Within DFT-HSE06, hexagonal molybdenum disilicide is found to have a strong-absorption onset (α = 10 μm⁻¹) of 1.702 eV, a reflectance R at λ = 589 nm of 52.74 %, a n at 589 nm of 5.997, a k at 589 nm of 1.342, a n at 193 nm of 2.785 and a k at 193 nm of 3.825. Experimentally, MoSi2 (I4/mmm) has a refractive index of 4.732 (along c).